Ruddlesden-Popper-type Sr3Ti2O7 with barium substituting for 2 of the strontium atoms in 2 formula units, lowest-energy configuration in the search, zero-stress geometry, symmetry I4/mmm by GGA-PBEsol (remark: not checked against measurements) => lowest zone-center optical phonon (24-atom cell, no LO-TO splitting) 71 cm-1, highest zone-center optical phonon (24-atom cell, no LO-TO splitting) 769 cm-1
aluminum- and antimony-doped TiO2 anatase (2 Al and 2 Sb in place of titanium in 8 formula units), lowest-energy configuration in the search, zero-stress geometry, symmetry C2/m by GGA-PBEsol (remark: not checked against measurements) => lowest zone-center optical phonon (24-atom cell, no LO-TO splitting) 73 cm-1, highest zone-center optical phonon (24-atom cell, no LO-TO splitting) 834 cm-1
NaCl-type MgO–CaO superlattice with (110) orientation, 3 and 1 cation planes in turn, stress-free, space group Pmmm by GGA-PBEsol (remark: not checked against measurements) => lowest zone-center optical phonon (16-atom cell, no LO-TO splitting) 162 cm-1, highest zone-center optical phonon (16-atom cell, no LO-TO splitting) 584 cm-1
Ba-alloyed SrZrO3 perovskite with 4 Ba on the Sr sublattice per 8 formula units, one quasi-random cell, stress-free, space group Pmm2 by GGA-PBEsol (remark: not checked against measurements) => lowest zone-center optical phonon (40-atom cell, no LO-TO splitting) 27 cm-1, highest zone-center optical phonon (40-atom cell, no LO-TO splitting) 784 cm-1
TiO2:Al (rutile, 2 Al_Ti + 1 V_O in 8 f.u.), most stable configuration found, (101)-oriented film, -1% in-plane biaxial strain, P1 symmetry by GGA-PBEsol (remark: not checked against measurements) => lowest zone-center optical phonon (23-atom cell, no LO-TO splitting) 94 cm-1, highest zone-center optical phonon (23-atom cell, no LO-TO splitting) 860 cm-1
coherent rutile TiO2/ZrO2 multilayer with periodic (110) stacking, alternating slabs of 3 and 1 cation planes, mechanically free, Pm by GGA-PBEsol (remark: not checked against measurements; the rutile cell can't hold a distortion that may lower it; functionals give different space groups) => lowest zone-center optical phonon (48-atom cell, no LO-TO splitting) 31 cm-1, highest zone-center optical phonon (48-atom cell, no LO-TO splitting) 850 cm-1
TiO2:Al (rutile, 2 Al_Ti + 1 V_O in 8 f.u.), most energetically favorable configuration examined, (101) film epitaxially constrained to the SnO2 lattice, symmetry P1 by GGA-PBEsol (remark: not checked against measurements) => lowest zone-center optical phonon (23-atom cell, no LO-TO splitting) 64 cm-1, highest zone-center optical phonon (23-atom cell, no LO-TO splitting) 839 cm-1
rutile TiO2 with 1 Al for Ti and 1 F for O in 8 formula units, lowest arrangement found, (001) film at +2% biaxial strain, space group Cm by GGA-PBEsol (remark: not checked against measurements) => lowest zone-center optical phonon (24-atom cell, no LO-TO splitting) 18 cm-1, highest zone-center optical phonon (24-atom cell, no LO-TO splitting) 790 cm-1
coherent rutile TiO2/SiO2 multilayer with periodic (100) stacking, fully relaxed P2/m cell, repeat of 7 + 1 cation layers by GGA-PBEsol (remark: not checked against measurements) => lowest zone-center optical phonon (48-atom cell, no LO-TO splitting) 66 cm-1, highest zone-center optical phonon (48-atom cell, no LO-TO splitting) 852 cm-1
Ba-alloyed SrTiO3 perovskite with 1 Ba on the Sr sublattice per 4 formula units, epitaxial (001) film, misfit strain +3%, Pm symmetry by GGA-PBEsol (remark: not checked against measurements; for one orientation of the dopants) => lowest zone-center optical phonon (20-atom cell, no LO-TO splitting) 62 cm-1, highest zone-center optical phonon (20-atom cell, no LO-TO splitting) 798 cm-1
Er-doped, O-deficient anatase TiO2 (2 Er_Ti + 1 V_O in 8 f.u.), lowest-energy config. found, stress σ = 0, s.g. P1 by GGA-PBEsol (remark: not checked against measurements; the anatase cell is probably only metastable; the anatase cell is partly reconstructed) => lowest zone-center optical phonon (23-atom cell, no LO-TO splitting) 61 cm-1, highest zone-center optical phonon (23-atom cell, no LO-TO splitting) 918 cm-1
Sn-alloyed BaTiO3 perovskite with 4 Sn on the Ti sublattice per 8 formula units, one quasi-random cell, stress-free, space group Cc by GGA-PBEsol (remark: not checked against measurements) => lowest zone-center optical phonon (40-atom cell, no LO-TO splitting) 89 cm-1, highest zone-center optical phonon (40-atom cell, no LO-TO splitting) 767 cm-1
perovskite polymorph of YAlO3, SG Pnma, stress = 0 by GGA-PBEsol (remark: not checked against measurements) => lowest zone-center optical phonon (20-atom cell, no LO-TO splitting) 128 cm-1, highest zone-center optical phonon (20-atom cell, no LO-TO splitting) 716 cm-1
perovskite SrTiO3 with 1 Zr for Ti in 4 formula units, (001) film clamped to the lattice of SrMoO3, space group P1 by GGA-PBEsol (remark: not checked against measurements; for one orientation of the dopants) => lowest zone-center optical phonon (20-atom cell, no LO-TO splitting) 37 cm-1, highest zone-center optical phonon (20-atom cell, no LO-TO splitting) 812 cm-1
rutile TiO2 with 2 Al for Ti and 1 O vacancy in 16 formula units, lowest arrangement found, (101) film strained 50% of the way to the lattice of RuO2, space group P1 by GGA-PBEsol (remark: not checked against measurements; the rutile cell can't hold a distortion that may lower it; for one orientation of the dopants) => lowest zone-center optical phonon (47-atom cell, no LO-TO splitting) 53 cm-1, highest zone-center optical phonon (47-atom cell, no LO-TO splitting) 888 cm-1
Ruddlesden-Popper Sr3Ti2O7 with 1 Sr replaced by K and 1 Ti replaced by Ta per 2 formula units, lowest arrangement found, stress-free, space group Amm2 by GGA-PBEsol (remark: not checked against measurements; its symmetry isn't settled; a negative frequency is imaginary) => lowest zone-center optical phonon (24-atom cell, no LO-TO splitting) -20 cm-1, highest zone-center optical phonon (24-atom cell, no LO-TO splitting) 877 cm-1
Sr-doped rock-salt MgO (8 Sr replacing Mg in 16 formula units), single stress-free SQS cell, P1 by GGA-PBEsol (remark: not checked against measurements) => lowest zone-center optical phonon (32-atom cell, no LO-TO splitting) 74 cm-1, highest zone-center optical phonon (32-atom cell, no LO-TO splitting) 566 cm-1
TiO2 in the rutile structure with Ti partially replaced by Ga and Ta (4 and 4, respectively, in 8 formula units), lowest-energy configuration in the search, zero-stress geometry, symmetry P-421m by GGA-PBEsol (remark: not checked against measurements) => lowest zone-center optical phonon (24-atom cell, no LO-TO splitting) 51 cm-1, highest zone-center optical phonon (24-atom cell, no LO-TO splitting) 855 cm-1
coherent rutile TiO2/SnO2 multilayer with periodic (001) stacking, 1 and 3 cation planes in turn, stress-free, space group Cmmm by GGA-PBEsol (remark: not checked against measurements) => lowest zone-center optical phonon (24-atom cell, no LO-TO splitting) 89 cm-1, highest zone-center optical phonon (24-atom cell, no LO-TO splitting) 744 cm-1
NaCl-type SrO–BaO superlattice with (001) orientation, fully relaxed P4/mmm cell, repeat of 3 + 1 cation layers by GGA-PBEsol (remark: not checked against measurements) => lowest zone-center optical phonon (16-atom cell, no LO-TO splitting) 59 cm-1, highest zone-center optical phonon (16-atom cell, no LO-TO splitting) 419 cm-1
anatase polymorph of TiO2 doped substitutionally with 1 Ga (for Ti) and interstitially with 1 H per 8 formula units, lowest-energy config. found, stress σ = 0, s.g. P1 by GGA-PBEsol (remark: not checked against measurements) => lowest zone-center optical phonon (25-atom cell, no LO-TO splitting) 71 cm-1, highest zone-center optical phonon (25-atom cell, no LO-TO splitting) 3292 cm-1
Zr-alloyed CaTiO3 perovskite with 3 Zr on the Ti sublattice per 8 formula units, single stress-free SQS cell, P1 by GGA-PBEsol (remark: not checked against measurements) => lowest zone-center optical phonon (40-atom cell, no LO-TO splitting) 78 cm-1, highest zone-center optical phonon (40-atom cell, no LO-TO splitting) 791 cm-1
rutile TiO2 with 1 Lu for Ti and 1 interstitial H in 8 formula units, lowest arrangement found, stress-free, space group P1 by GGA-PBEsol (remark: not checked against measurements) => lowest zone-center optical phonon (25-atom cell, no LO-TO splitting) 57 cm-1, highest zone-center optical phonon (25-atom cell, no LO-TO splitting) 3273 cm-1
BaTiO3 perovskite with 1 Ba on Ti sites and 1 oxygen vacancy per 8 f.u., lowest-energy config. found, stress = 0, SG Cm by GGA-PBEsol (remark: not checked against measurements) => lowest zone-center optical phonon (39-atom cell, no LO-TO splitting) 32 cm-1, highest zone-center optical phonon (39-atom cell, no LO-TO splitting) 882 cm-1
(Bi, Li) co-doped SrTiO3 perovskite (1 Bi and 1 Li on Sr sites per 8 f.u.), lowest-energy configuration in the search, zero-stress geometry, symmetry P4mm by GGA-PBEsol (remark: not checked against measurements) => lowest zone-center optical phonon (40-atom cell, no LO-TO splitting) 40 cm-1, highest zone-center optical phonon (40-atom cell, no LO-TO splitting) 828 cm-1
Ce-alloyed SrTiO3 perovskite with 1 Ce on the Ti sublattice per 4 formula units, sp. gr. P1, zero external stress by GGA-PBEsol (remark: not checked against measurements) => lowest zone-center optical phonon (20-atom cell, no LO-TO splitting) 61 cm-1, highest zone-center optical phonon (20-atom cell, no LO-TO splitting) 778 cm-1
rutile TiO2, (100) film at -0.5% biaxial strain, space group Pnnm by GGA-PBEsol (remark: not checked against measurements; its symmetry isn't settled; a negative frequency is imaginary) => lowest zone-center optical phonon (24-atom cell, no LO-TO splitting) -10 cm-1, highest zone-center optical phonon (24-atom cell, no LO-TO splitting) 797 cm-1
perovskite polymorph of SrTiO3, (001) film coherently strained to LaNiO3, space group I4cm by GGA-PBEsol (remark: not checked against measurements) => lowest zone-center optical phonon (20-atom cell, no LO-TO splitting) 100 cm-1, highest zone-center optical phonon (20-atom cell, no LO-TO splitting) 841 cm-1
Sn-alloyed BaTiO3 perovskite with 7 Sn on the Ti sublattice per 8 formula units, one quasi-random cell, stress-free, space group Pm-3m by GGA-PBEsol (remark: not checked against measurements; its symmetry isn't settled) => lowest zone-center optical phonon (40-atom cell, no LO-TO splitting) 15 cm-1, highest zone-center optical phonon (40-atom cell, no LO-TO splitting) 751 cm-1
TiO2:Zn (rutile, 1 Zn_Ti + 1 V_O in 16 f.u.), lowest-energy config. found, stress = 0, SG Cm by GGA-PBEsol (remark: not checked against measurements) => lowest zone-center optical phonon (47-atom cell, no LO-TO splitting) 52 cm-1, highest zone-center optical phonon (47-atom cell, no LO-TO splitting) 849 cm-1
anatase TiO2 with 2 Sc for Ti and 2 Ta for Ti in 8 formula units, lowest arrangement found, stress-free, space group P-1 by GGA-PBEsol (remark: not checked against measurements) => lowest zone-center optical phonon (24-atom cell, no LO-TO splitting) 51 cm-1, highest zone-center optical phonon (24-atom cell, no LO-TO splitting) 850 cm-1
rock-salt ZnO, stress-free, space group Fm-3m by GGA-PBEsol (remark: not checked against measurements; the relaxation didn't fully converge) => lowest zone-center optical phonon (16-atom cell, no LO-TO splitting) 131 cm-1, highest zone-center optical phonon (16-atom cell, no LO-TO splitting) 503 cm-1